Calculated properties

[PBEsol] In4P3As (Amm2): volume = 25.9 Å³/atom
[r²SCAN] Ge3Sn3N8 (Pm): volume = 14.4 Å³/atom